Computed values

crystal & symmetry & case & functional & remark & result \\
\hline
β-Si$_3$N$_4$(0001) (6.0 OH/nm², 6.0 NH/nm²) & - & Hf atom (in C11H24HfN3; bonded to 3 N and 5 C, and to O of the surface) of reacted HfCp(NMe2)3 (turned into C11H24HfN3 (with H from the slab, on O)), coverage 0.67 per nm² & r2SCAN ΔSCF on r2SCAN+rVV10 geometries & its lab check passed, but had no case like this; the surface is metastable, as it has a lower form; its calibration, in a metal, may not carry over; other products may be lower; less sure for a transition metal in a compound & Hf 4f7/2 core-level binding energy (CLBE, from the surface's pre-adsorption vacuum level, aligned to one measured peak) 21.14 eV \\
SrTiO$_3$–CaZrO$_3$ perovskite superlattice with (111) orientation & - & 3 and 1 cation planes in turn, stress-free, space group R3, pseudocubic axes a ≤ b ≤ c & GGA-PBEsol & the same calculation in r2SCAN+rVV10 missed its lab check; the cell is polar, so this may be a frozen ferroelectric's response; omits the quantum motion that keeps real SrTiO3 non-polar & relative weight of the soft mode in the phonon part of the permittivity (E ∥ b) 0.20; soft-mode dielectric strength normalised to the sum over all polar phonons (E ∥ c) 0.20 \\
the gas-phase oxidative addition PtCl2(CO) + GeH4 → PtH(GeH3)Cl2(CO) & - & - & ωB97X-D3(BJ) & a species has a lower, rearranged form; the bond is only partly broken in the product & d(Ge–H) of the broken bond in the product 1.98 Å; residual Ge···H Mayer bond order in the product after cleavage of that bond 0.28; length of the newly formed Pt–Ge bond in the product 2.47 Å; BO_Mayer(Pt–Ge) of the new bond in the product 0.63; length of the newly formed Pt–H bond in the product 1.59 Å; BO_Mayer(Pt–H) of the new bond in the product 0.62 \\
bare (10$\bar{1}$0) face of GaN & - & Si atom (bonded to 3 Cl and Si, and to N of the surface) of intact adsorbed Si2Cl6, coverage 1.01 per nm² & r2SCAN ΔSCF on r2SCAN+rVV10 geometries & not checked against measurements; partly dissociated, with a bond stretched by over 18%; at best metastable, as a reacted form is lower & Si 2p3/2 XPS chemical shift referenced to the Si atom bonded to Si and 3 Cl in the free Si$_2$Cl$_6$ molecule -1.42 eV; initial-state contribution to the Si 2p3/2 core-level shift relative to Si bonded to 3 Cl and Si in gas-phase Si$_2$Cl$_6$ 0.08 eV; final-state contribution to the Si 2p3/2 core-level shift relative to Si bonded to 3 Cl and Si in gas-phase Si$_2$Cl$_6$ -1.50 eV \\
HfO2 & Pca21 & Y on Hf's site next to Y on Hf's site, charge -1, spin 1/2, about C1 symmetry, nucleus: O with 2 Hf at 2.05 to 2.09 Å and 2 Y at 2.19 to 3.02 Å, 2.67 Å from the atom with the most spin & HSE & this charge is never the stable one; the electron may be partly the host's own & ¹⁷O principal hyperfine coupling constant (smallest in magnitude) -0.04 MHz; principal component of A(¹⁷O) with the second-largest magnitude 0.27 MHz; ¹⁷O A-tensor eigenvalue of largest magnitude -27.5 MHz; core correction A$_{1c}$ to the ¹⁷O Fermi-contact hyperfine coupling 7.67 MHz \\
gas-phase dissociation S(NEtMe)2⁻ (in loosely held pieces) → S(NEtMe) + NEtMe⁻ & - & - & ωB97M-V//ωB97X-D3(BJ) & not checked against measurements; the ion is at best metastable & ΔE$_{diss}$(0 K) 1.04 eV \\
SiH$_3$CH$_3$* dissociation to SiH$_2$CH$_3$* and H* on the Ni/Si-terminated NiSi(111) surface at a preadsorbed PF$_3$ coverage of 2.6 nm⁻² & - & 1.16 nm² cell & r2SCAN+rVV10//rev-vdW-DF2 & not checked against measurements; the layer rearranges into a higher form than its reference, and a lower one may exist & ΔE$_{rxn}$ (species adsorbed separately) -1.23 eV \\
clean Ir(111) & - & band of the skeletal bend at C bonded to three C (mixed with the skeletal bend at CH bonded to two C and Ir; skeletal bend at CH bonded to two C and Pt; one mode per cell) at the reacting site after the step Pt(MeCp)Me3 → Pt(MeCp)Me2* + Me*, 1.0 nm² cell & GGA-PBEsol & not checked against measurements; other bonds also changed, which the equation doesn't show; the product may have lower forms & I$_{IR}$ per cell (E ⊥ surface) 0.2 km/mol \\
clean Pt(111) & - & Si atom (in C6H14NSi; bonded to N, and to 3 Pt of the surface) of reacted SiH3(NiPr2) (split into C6H14NSi (on Pt) and 3 × H (on Pt)), coverage 0.94 per nm² & r2SCAN ΔSCF on r2SCAN+rVV10 geometries & not checked against measurements; other products may be lower & ΔBE(Si 2p3/2) vs. Si bonded to 3 H and N in SiH$_3$(NiPr$_2$)(g) (adsorbate-free surface work function added) -0.89 eV; initial-state part of the Si 2p3/2 shift (relative to Si bonded to 3 H and N in gaseous SiH3(NiPr2), after adding the adsorbate-free surface's work function) 2.35 eV; final-state (screening) part of the Si 2p3/2 shift (relative to Si bonded to 3 H and N in gaseous SiH3(NiPr2), after adding the adsorbate-free surface's work function) -3.24 eV \\
Zr on W's site in amorphous W50Si20N30 & - & mean over sites & r²SCAN & not checked against measurements; a learned potential made the glass; some hops end in hardly any well; some hops differ from the host atom's; sites were chosen for an easy hop of the host's atom & ΔQ relative to W self-diffusion (ΔE$_m$ − E$_b$, vacancy mechanism, E$_b$ > 0 for attraction) -1.41 eV \\
O at the [001] Σ13 (510) symmetric tilt grain boundary in bcc W & - & one solute atom per 0.77 nm² & GGA-PBEsol & the same calculation in r2SCAN missed its lab check & solute binding energy at the most stable site relative to an interstitial site in bulk W, negative if bound -3.21 eV \\
clean Ge(100)-p(2×2) with buckled dimers & - & O atom (in MoO2; bonded to Mo) of the adsorbed product of the step MoO2Cl* → MoO2* + Cl* (earlier: MoO2Cl2 dissociates at its bond to Cl), coverage 0.78 per nm² & r2SCAN+rVV10 & the product may have lower forms & length of the O–Mo bond 1.69 Å; height above the topmost non-hydrogen atom of the adsorbate-free surface 0.6 Å \\
strontium and silicon co-doped AlN, hexagonal BN-like polymorph with planarity enforced, 4.17% and 4.17% of cation sites respectively & - & stress-free, one quasi-random Al44Sr2Si2N48 cell & r²SCAN & not checked against measurements & lattice parameter a 3.324 Å; c 4.212 Å \\
aluminium nitride & - & Hf$_\text{Al}$–Va$_\text{Al}$ pair, charge -1, spin 1/2, about C1 symmetry, nucleus: Al with 4 N at 1.87 to 1.90 Å, 1.87 Å from the atom with the most spin & HSE & - & Voronoi spin population of the atom 0.000 electrons; N$_s$↑ − N$_s$↓ in the atom's PAW sphere -0.003 electrons; atomic p spin population ρ$_p$ (PAW sphere) -0.005 electrons; d-orbital spin population in the atom's PAW sphere 0.004 electrons \\
Nb$_2$O$_5$ glass & - & reaction Nb-O + H2S → Nb-SH + H-O of one molecule with one Nb-O bond, at one 2.01 Å bond picked for a low transition state, with the attacked Nb bonded to 5 O, and the leaving O to 2 Nb at an angle of 151° to the bond & rev-vdW-DF2 on r2SCAN+rVV10 geometries & not checked against measurements; a learned potential made the glass; other bonds change too; the search is unsure in glasses with a metal & energy of the molecular precursor state relative to the gas-phase molecule plus the empty glass -0.19 eV \\
BeTe & F-43m & in shear on (111) along [-1-12], other stresses relaxed & r²SCAN & - & shortest Be–Te bond length at peak stress among bonds present in the unstrained crystal 2.36 Å; length of the longest original Be–Te bond at the stress maximum 2.71 Å \\
ZrC & Fm-3m & Sb on C's site, rich limits set by the pure elements or spontaneous vacancies, ignoring other compounds & RPBE on r2SCAN geometries & not checked against measurements & solution energy of Sb under Zr-rich conditions, relative to bulk Sb 4.20 eV; solution energy of Sb under C-rich conditions, relative to bulk Sb 5.08 eV \\
gas-phase protolysis Ru(C2H5)Cp(CO)2 + CH3OH → Ru(CH3O)Cp(CO)2 + C2H6 & - & - & PW6B95-D3(BJ)//ωB97X-D3(BJ) & the same calculation in ωB97M-V missed its lab check on activation energies; part of the path wasn't followed, so the barrier may be higher & enthalpy of the singlet transition state for step 2 of 2 relative to the separated reactants at 298 K 64.5 kJ/mol \\
antipolar orthorhombic (Pbca) Hf0.5Zr0.5O2 with N on 1.56% of the anion sites and F on 1.56% of the anion sites & - & stress-free, one quasi-random Hf16Zr16O62NF cell & r²SCAN & not checked against measurements & pseudocubic short-axis length 5.031 Å; second-longest pseudocubic lattice parameter 5.089 Å; largest of the three pseudocubic cell lengths 5.249 Å \\
MgZnO2 (Pmc21) with In on 6.25% of the Mg sites (1.3×10²¹ cm⁻³) & - & ordered alloy, periodic array of neutral dopants, at the undoped r2SCAN lattice, no spin-orbit coupling & r²SCAN & not checked against measurements & computed band gap of the pristine host 2.658 eV \\
the reaction HfH(cyclo[CCHCHCHCH])(NH)* → HfH(NH)* + cyclo[CCHCHCHCH]* on Hf/N-terminated HfN(100) & - & - & rev-vdW-DF2 & this method missed its lab check; a much lower path may exist & activation barrier relative to the adsorbed reactant 2.27 eV \\
dissociation of adsorbed CHCHCHCHCHC into adsorbed CCHCHCHCHC and H on the Al/Ru-terminated RuAl(110) surface & - & - & RPBE//rev-vdW-DF2 & - & activation barrier relative to the adsorbed reactant 0.45 eV \\
Ru$_2$Al$_3$ & I4/mmm & one Br atom captured by the Al monovacancy, the lowest of the inequivalent Al sites, Br next to 5 Ru and 5 Al, including the vacancy's formation, Br taken from Br2 gas, removed Al referred to the pure element & r²SCAN & not checked against measurements & E$_{sol}$ (no ZPE) 3.52 eV; heat of solution with zero-point correction 3.55 eV \\
elementary step SiH$_2$I$_2$* → SiH$_2$I* + I* on the Co/Si-terminated CoSi(100) surface precovered by 3.2 Me-amd nm⁻² & - & 1.56 nm² cell, Me-amd: N,N'-dimethylacetamidinate & harmonic transition-state theory on rev-vdW-DF2 & this method missed its lab check on clean surfaces' barriers; the layer has a lower arrangement that the search missed; the saddle has no imaginary mode on a rigid slab; any barrier to entering the layer is left out; the saddle is mainly another motion than the bond's breaking & log10 of the reactive sticking coefficient at 300 °C, neglecting site blocking by the layer -3.4 \\
SiH2CH3 adsorbed on Si-terminated tetragonal MoSi2(112) precovered with 5.6 I per nm² & - & 1.24 nm² cell & r2SCAN+rVV10//rev-vdW-DF2 & the same calculation in rev-vdW-DF2 missed its lab check on clean surfaces; the layer rearranges into a higher form than its reference, and a lower one may exist; the search may have missed a lower arrangement of the layer & formation energy referenced to gas-phase CH$_4$, SiH$_4$ and H$_2$ 0.20 eV; shift in adsorption energy vs. the clean surface (positive if weaker) 0.87 eV \\
OH-covered β-Ga$_2$O$_3$(010) (terminal hydroxyl density 5.8 nm⁻², bridging hydroxyl density 5.8 nm⁻²) & - & surface O atom (bonded to H and Ga, and to Ga of the adsorbate; 0.3 Å below the adsorbate-free surface's top heavy atom) beside the adsorbed product of the step O-GaMe2* + O3 → O-GaMe(OOOMe)* (earlier: GaMe3 binds at O-H and loses Me as CH4), coverage 0.73 per nm² & r2SCAN+rVV10 & the product may have lower forms & length of the O–H bond 0.97 Å; length of the O–Ga bond 1.96 Å; bond length between surface O and adsorbate Ga 1.93 Å \\
amorphous SiO$_2$ with an OH coverage of 4.1 nm⁻² & - & etch step (*O)2Si(OH)2 + HF(g) → (*O)SiF(OH)2 + *OH (HF breaking the Si-O back bond), at a site where one Si atom starts bonded to O at 1.60, O at 1.63, O at 1.64, O at 1.64 Å, 1.45 nm² cell & transition-state theory on ωB97M-V//r2SCAN+rVV10 with a CCSD(T) cluster correction & r2SCAN+rVV10 missed its lab check on barriers; one patch of a glass that a learned potential made; one site of one small amorphous model; the surface is metastable, as it has a lower form & common logarithm of the elementary-step rate constant in s⁻¹ at 25 °C, referenced to the adsorbed state -8.4; common logarithm of the elementary-step rate constant in s⁻¹ at 250 °C, referenced to the adsorbed state 0.6; common logarithm of the elementary-step rate constant in s⁻¹ at 600 °C, referenced to the adsorbed state 5.4 \\
amorphous Si4O5N2 & - & reaction Si-O + HCl → Si-Cl + H-O of one molecule with one Si-O bond, at one 1.63 Å bond picked for a low transition state, with the attacked Si bonded to 3 O and 1 N, and the leaving O to 2 Si at an angle of 131° to the bond & r2SCAN on r2SCAN+rVV10 geometries & barely checked against measurements; a learned potential made the glass; probably about 0.2 eV too low, to judge by coupled cluster on molecules; the attacked bond doesn't fully break & E(TS) − E(free molecule) − E(empty glass) 0.77 eV; ΔE‡ relative to the molecule's lowest minimum beside the bond 0.93 eV \\
GeSe$_2$ glass & - & reaction Se-Se + HBr → Se-Br + H-Se of one molecule with one Se-Se bond, at one 2.41 Å bond picked for a low transition state, with the attacked Se bonded to 1 Ge and 1 Se, and the leaving Se to 1 Ge and 1 Se at an angle of 86° to the bond & PBE0-D3(BJ) on r2SCAN+rVV10 geometries & a learned potential made the glass & computed HOMO–LUMO gap at Γ of the initial molecule-free cell 2.59 eV; computed band gap E$_g$ of the simulation cell (Γ point, pre-reactive complex) 2.58 eV; computed E$_g$ (Γ point, TS) 2.56 eV; computed zone-centre energy gap of the cell at the product geometry 2.57 eV \\
third transition state in the aqueous cleavage of the Si-O bond of SiF-O at a corner of the prism Si6O9, on the edge between its two triangles, whose other corners bear H (a cluster model of SiO2) by HF2⁻ & - & 3 further explicit waters, etchant at 1 mol/L, associative path; at this point: H transfer & B3LYP-D4/C-PCM & - & Si(central)–O(leaving) bond length 1.910 Å; magnitude of the unstable-mode frequency 550 cm-1 \\
a free-standing (100) film of 6 cation layers cut from antipolar orthorhombic (Pbca) Hf0.5Zr0.5O2 & - & indexed on a 10.0 × 5.2 × 5.1 Å cell, Hf and Zr in alternate planes, with 1 × (O replaced by 2 Cl) on each face per 27 Å² cell & r2SCAN+rVV10 & not checked against measurements & cation interlayer distance d_1,2, counted from the surface and averaged over the two sides of the slab 2.329 Å; cation interlayer distance d_2,3, counted from the surface and averaged over the two sides of the slab 2.700 Å; cation interlayer distance d_3,4, counted from the surface and averaged over the two sides of the slab 2.314 Å \\
MoCl$_3$F$_3$ + HCl → MoCl$_4$F$_2$ + HF (gas-phase protonolysis) & - & - & PBE0-D3(BJ)//ωB97X-D3(BJ) & the same calculation in ωB97M-V missed its lab check on activation energies & activation enthalpy ΔH‡ at 298 K for the singlet pathway from isolated reactants 72.2 kJ/mol \\